| Compound | Space group | Case | Functional | Result |
|---|---|---|---|---|
| Ca3Ag3P2As | P3, No. 143 | Ag_i[0], 27-atom supercell, elemental reference states | PBEsol | formation energy 3.6 eV |
| HfZrTi2Si8 | Cm, No. 8 | - | SevenNet-0 (machine-learned potential) | formation energy -0.6 eV/atom |
| La2SbBi(11-20) surface | R-3m, No. 166 | thickness t = 9.2 Å | PET-OMat-S (machine-learned potential) | surface energy 0.8 J/m2 |
| TiMo6 | C2/m, No. 12 | - | r2SCAN | density of states within about 0.2 eV of the Fermi level 0.575 states/eV per atom |